Computed values

According to LDA, C8H9ClN2O3 (P-1) has a calculated direct band gap of 3.231 eV. According to BEEF-vdW, AuCu2Sn4 (R-3m) has an average DOS within approximately ±0.2 eV of the Fermi level of 0.404 states/eV per atom. According to r2SCAN, AlLa2O6Ru (R-3) has a formation energy of -3.0 eV/atom. According to r2SCAN, cobalt niobate (CoNb2O6) (C2/m) (remark: doubtful: the run may have ended in a false, metastable or unconverged electronic or spin state) has a CBM effective mass of 2.10 m_0.